compound, space group, method, average volume per atom [Å³/atom]
Ga3AsPSb, P1, PET-OMat-S (machine-learned potential), 24.7
ordered GaSb0.2P0.6As0.2, P1, PET-OMat-S+D3(BJ) (machine-learned potential), 22.2